Calculated properties

Calculations on a 2D sheet of GeI$_2$ [P$\bar{3}$m1] (1 layer) with HSE06 yield a theoretical smallest direct gap of 3.228 eV.
Calculations on the neutral Sc self-interstitial in AcScTeO$_6$ [P312] (27-atom cell) with DD-RSH-CAM yield a theoretical gap between filled and empty levels of 2.690 eV, a net spin moment of the cell of 1 μB and a largest spin moment on one atom of 0.185 μB.
With r2SCAN+rVV10, we obtain for a 2D sheet of Zr$_3$NbS$_8$ [R$\bar{3}$m] (2 layers) a mean distance to the nearest neighbour of 2.516 Å, a height between the outermost atoms of 8.972 Å and a mean spacing of the layers of 6.000 Å.
With PBEsol, we obtain for the (110) surface of Rh2CuAl [Fm-3m] (4.2 Å film) a theoretical band gap of 0.0 eV.
With PET-OMAD-S (machine-learned potential), we obtain for a neutral Pt-on-Cu antisite in YPt2Cu2 [I4/mmm] (25-atom cell, from the pure elements) a formation energy of -0.2 eV.
Calculations on Sc$_2$MnRh$_3$ [P$\bar{3}$m1] with r²SCAN yield a density of states within about 0.2 eV of the Fermi level of 0.264 states/eV per atom, a spin polarisation near the Fermi level of 4.70 %, a shear modulus (Hill average) of 71.84 GPa, a Young's modulus (Hill average) of 187.0 GPa, an elastic constant C11 of 252.7 GPa and an elastic constant C12 of 111.7 GPa.
With mBEEF, we obtain for a 2D sheet of TaW$_2$S$_3$Se$_3$ [Cm] (3 layers) a density of states within about 0.2 eV of the Fermi level of 0.337 states/eV per atom.
Calculations on N substituting for C in Zr3C2S [P63/mmc] (1 in 16) with HISS yield a density of states within about 0.4 eV of the Fermi level of 0.201 states/eV per atom.
With r²SCAN, we obtain for CdHg$_2$Te$_3$ [F222] a density of states within about 0.4 eV of the Fermi level of 0.351 states/eV per atom.
Calculations on Sc2PAs [P4/mmm] with PBEsol yield a density of states within about 0.4 eV of the Fermi level of 0.146 states/eV per atom.
Calculations on a neutral C vacancy (3-fold site) in CaC$_4$O$_4$ [I4$_1$/amd] (36-atom cell) with HSE06 yield a largest shift of a host atom of 0.889 Å.
With r²SCAN, we obtain for wurtzite-derived Mg$_2$SbN$_3$ (110) [Cmc2$_1$] (10.2 Å film) an ionization potential of 5.6 eV.